Computed values

| Crystal | Symmetry | Method | Remark | Formation energy [eV/atom] |
|---|---|---|---|---|
| CdAg$_2$SiTe$_4$ | I$\bar{4}$2m, No. 121 | vdW-DF-C09 | - | 0.03 |
| Mo3TeS2Se3 | Cm | rVV10 | - | -0.64 |
| ZnKP | P6$_3$/mmc, No. 194 | MACE-MPA-0 (machine-learned potential) | - | -0.45 |
| CuRb$_2$Br$_3$Cl | Amm2, No. 38 | DFT-LDA | not the ground state; doubtful: it includes the strain energy of another functional's geometry | -1.38 |
| TlCu3Se2 | C2/m | HSE | - | -0.32 |
| SiSn | P$\bar{4}$m2, No. 115 | GGA-PBEsol | - | 0.15 |
| RhRu$_5$ | P$\bar{6}$2m, No. 189 | HSE | - | 0.00 |
| BiP3O4F4 | P1 | rVV10 | - | -1.95 |
| InPtZr$_6$ | Pm$\bar{3}$, No. 200 | HSE | - | -0.43 |
| ZnMgS$_2$ | R3m, No. 160 | r2SCAN+rVV10 | - | -1.33 |
| Ga$_2$ZnS$_2$Te$_2$ | P1, No. 1 | r2SCAN+D3(BJ)-ATM | doubtful: it includes the strain energy of another functional's geometry | -0.67 |
| Bi$_3$SbS$_4$Te$_2$ | Pm, No. 6 | rVV10 | - | -0.31 |
| Ta2Ru | P-3m1 | HSE | - | -0.44 |
| TiTa2W5 | I4/mmm | HSE | doubtful: it includes the strain energy of another functional's geometry | -0.02 |
| Ag$_2$Na$_2$SeTe | P$\bar{6}$m2, No. 187 | N12 | - | -0.44 |
| Hf4SiC2S | P-6m2 | rSCAN | - | -1.21 |